DFT results

With r²SCAN, we obtain for ScMo (space group Pm-3m) a current spin polarization P (majority minus minority) of 0.00 %, a smallest principal plasma frequency of 5.93 eV, a largest plasma energy ħω_p along any direction of 5.93 eV, a ρλ of 6.5 10⁻¹⁶ Ω m², a best-axis ρλ product of 6.5 10⁻¹⁶ Ω m² and a resistivity scaling figure of merit ρ0 × λ (worst axis) of 6.5 10⁻¹⁶ Ω m².

With r2SCAN+rVV10, we obtain for Ca3YTi4O12 (space group Im-3m) a current spin polarization P (majority minus minority) of 0.00 %, a root-mean-square band velocity at EF of 3.80 10⁵ m/s, a smallest principal plasma frequency of 2.59 eV, a ρλ of 28.3 10⁻¹⁶ Ω m², a best-axis ρλ product of 28.3 10⁻¹⁶ Ω m² and a resistivity scaling figure of merit ρ0 × λ (worst axis) of 28.3 10⁻¹⁶ Ω m².

Calculations on hexagonal ZrTi2 (space group P6/mmm, No. 191) with r²SCAN yield a current spin polarization P (majority minus minority) of 0.00 %, a smallest principal plasma frequency of 2.63 eV, a largest plasma energy ħω_p along any direction of 2.69 eV, a ρλ of 19.6 10⁻¹⁶ Ω m², a best-axis ρλ product of 19.1 10⁻¹⁶ Ω m² and a resistivity scaling figure of merit ρ0 × λ (worst axis) of 19.8 10⁻¹⁶ Ω m².

With r²SCAN, we obtain for tetragonal LiSc4Ni3 (space group I4/mmm, No. 139) a current spin polarization P (majority minus minority) of 0.00 %, a smallest principal plasma frequency of 2.68 eV, a largest plasma energy ħω_p along any direction of 4.13 eV, a ρλ of 13.6 10⁻¹⁶ Ω m², a best-axis ρλ product of 11.5 10⁻¹⁶ Ω m² and a resistivity scaling figure of merit ρ0 × λ (worst axis) of 22.0 10⁻¹⁶ Ω m².

With r²SCAN, we obtain for orthorhombic NiIrB (space group Fdd2, No. 43) a current spin polarization P (majority minus minority) of 18 %, a smallest principal plasma frequency of 2.56 eV, a largest plasma energy ħω_p along any direction of 3.03 eV, a ρλ of 17.3 10⁻¹⁶ Ω m², a best-axis ρλ product of 15.2 10⁻¹⁶ Ω m² and a resistivity scaling figure of merit ρ0 × λ (worst axis) of 22.9 10⁻¹⁶ Ω m².

Calculations on orthorhombic LuNiGa2 (space group Cmcm, No. 63) with r²SCAN yield a current spin polarization P (majority minus minority) of 0.00 %, a smallest principal plasma frequency of 3.45 eV, a largest plasma energy ħω_p along any direction of 5.06 eV, a ρλ of 16.5 10⁻¹⁶ Ω m², a best-axis ρλ product of 11.6 10⁻¹⁶ Ω m² and a resistivity scaling figure of merit ρ0 × λ (worst axis) of 22.0 10⁻¹⁶ Ω m².

With r²SCAN, we obtain for cubic HfRu (space group Fd-3m, No. 227) a current spin polarization P (majority minus minority) of -3 %, a smallest principal plasma frequency of 5.99 eV, a largest plasma energy ħω_p along any direction of 5.99 eV, a ρλ of 8.4 10⁻¹⁶ Ω m², a best-axis ρλ product of 8.4 10⁻¹⁶ Ω m² and a resistivity scaling figure of merit ρ0 × λ (worst axis) of 8.4 10⁻¹⁶ Ω m².

With r²SCAN, we obtain for cubic MgIn5S8 (space group F-43m, No. 216) a current spin polarization P (majority minus minority) of 0.00 %, a smallest principal plasma frequency of 2.81 eV, a largest plasma energy ħω_p along any direction of 2.81 eV, a ρλ of 37.5 10⁻¹⁶ Ω m², a best-axis ρλ product of 37.5 10⁻¹⁶ Ω m² and a resistivity scaling figure of merit ρ0 × λ (worst axis) of 37.5 10⁻¹⁶ Ω m².

Calculations on Nb4SiC3 MAX phase with r²SCAN yield a current spin polarization P (majority minus minority) of 0.00 %, a smallest principal plasma frequency of 3.76 eV, a largest plasma energy ħω_p along any direction of 5.08 eV, a ρλ of 13.0 10⁻¹⁶ Ω m², a best-axis ρλ product of 9.9 10⁻¹⁶ Ω m² and a resistivity scaling figure of merit ρ0 × λ (worst axis) of 15.5 10⁻¹⁶ Ω m².

With r²SCAN, we obtain for rhombohedral Pd3Se2 (space group R32, No. 155) a current spin polarization P (majority minus minority) of 0.00 %, a smallest principal plasma frequency of 3.39 eV, a largest plasma energy ħω_p along any direction of 3.49 eV, a ρλ of 21.4 10⁻¹⁶ Ω m², a best-axis ρλ product of 21.2 10⁻¹⁶ Ω m² and a resistivity scaling figure of merit ρ0 × λ (worst axis) of 21.9 10⁻¹⁶ Ω m².

Calculations on Zr2InC MAX phase with r²SCAN yield a current spin polarization P (majority minus minority) of 0.00 %, a smallest principal plasma frequency of 1.81 eV, a largest plasma energy ħω_p along any direction of 4.51 eV, a ρλ of 21.7 10⁻¹⁶ Ω m², a best-axis ρλ product of 16.0 10⁻¹⁶ Ω m² and a resistivity scaling figure of merit ρ0 × λ (worst axis) of 76.1 10⁻¹⁶ Ω m².

Calculations on cubic Pd4Al (space group P213, No. 198) with r²SCAN yield a current spin polarization P (majority minus minority) of 0.00 %, a smallest principal plasma frequency of 3.50 eV, a largest plasma energy ħω_p along any direction of 3.50 eV, a ρλ of 18.2 10⁻¹⁶ Ω m², a best-axis ρλ product of 18.2 10⁻¹⁶ Ω m² and a resistivity scaling figure of merit ρ0 × λ (worst axis) of 18.2 10⁻¹⁶ Ω m².